Calculated properties

When TaW3Ir2 (#65) (on the lattice of TaW3Cu2) is calculated with MACE-MPA-0 (machine-learned potential), the bulk modulus B is 458 GPa.
When NaNi2Ga (#194) is calculated with SevenNet-l3i5 (machine-learned potential), the bulk modulus B is 49 GPa.
When pseudocubic cadmium indium selenide (on the lattice of MgIn2Se4) is calculated with PET-OMat-S (machine-learned potential), the bulk modulus B is 32 GPa.
We ran DFT-r2SCAN on CeNiSi (#109) and found that its bulk modulus B is 112 GPa.
We ran SevenNet-l3i5 (machine-learned potential) on Sr2NbIrO6 (#225) and found that its bulk modulus B is 180 GPa.
We ran MACE-MPA-0 (machine-learned potential) on GdNiMg4Ge2 (R-3m) and found that its bulk modulus B is 53 GPa.
When Cr5AlSi4 (#123) is calculated with PET-OMat-S (machine-learned potential), the bulk modulus B is 130 GPa.
We ran MACE-MPA-0 (machine-learned potential) on Mn2Co3Ga (#164) and found that its bulk modulus B is 172 GPa.
When In2CN2O2 (P63/mmc) is calculated with GAM, the bulk modulus B is 117 GPa.
When La4Bi3Te (#13) is calculated with PET-OMAD-S (machine-learned potential) (remark: doubtful: it relaxed to a cell whose proportions differ from the given one's by over 8%), the bulk modulus B is 46 GPa.
When K2Al2S3Te (#5) is calculated with PET-OMat-S (machine-learned potential), the bulk modulus B is 28 GPa.
When ScPtAu7 (#44) is calculated with DFT-PBEsol, the bulk modulus B is 171 GPa.
When MnNi2Al (#123) is calculated with DFT-PBEsol, the bulk modulus B is 176 GPa.
We ran PET-OMAD-S (machine-learned potential) on Zr2Pd2InAs (#122) and found that its bulk modulus B is 127 GPa.
When Ca2ZrPbO6 (#14) is calculated with SevenNet-0 (machine-learned potential), the bulk modulus B is 125 GPa.
When ordered Cd0.2Hg0.8Te (#82) is calculated with DFT (LDA), the bulk modulus B is 56 GPa.
We ran SevenNet-0 (machine-learned potential) on Ni9ZnSb2 (#123) and found that its bulk modulus B is 185 GPa.
We ran DFT-PBEsol on Al4P2AsSb (#156) and found that its bulk modulus B is 72 GPa.
We ran rev-vdW-DF2 on ZnBi2Te (#160) (on the lattice of ZnSb2Te) and found that its bulk modulus B is 47 GPa.
When Sr2Bi2O7 (#12) is calculated with SevenNet-0 (machine-learned potential), the bulk modulus B is 55 GPa.
We ran PET-MAD-S 1.6 (machine-learned potential) on In3Ga3Sb5As (#6) and found that its bulk modulus B is 44 GPa.
When FeTi2Si2 (#71) is calculated with DFT-r2SCAN, the bulk modulus B is 182 GPa.
We ran MACE-MPA-0 (machine-learned potential) on CrPd2Au6 (#12) and found that its bulk modulus B is 140 GPa.
When SrVS3 (#221) (on the lattice of SrSiS3) is calculated with DFT-r2SCAN, the bulk modulus B is 84 GPa.